{"formula": "ZrPd2O6", "sg": "P-31m", "case": "-0.5% uniaxial strain along [1-100]", "xc": "r2SCAN", "remark": "without LO-TO splitting", "ω_max(Γ) [cm-1]": 729}
{"formula": "Tl2AlH5", "sg": "P4/mmm", "xc": "HSE12", "remark": "without LO-TO splitting", "ω_max(Γ) [cm-1]": 1498}
{"formula": "Sc2InGaN4", "sg": "R3m", "xc": "PBEsol", "remark": "without LO-TO splitting", "ω_max(Γ) [cm-1]": 635}
{"formula": "intermetallic ScTiInAl", "sg": "I4/mmm, #139", "case": "lattice parameters set to ZrScInAl values", "xc": "r2SCAN", "remark": "without LO-TO splitting", "ω_max(Γ) [cm-1]": 289}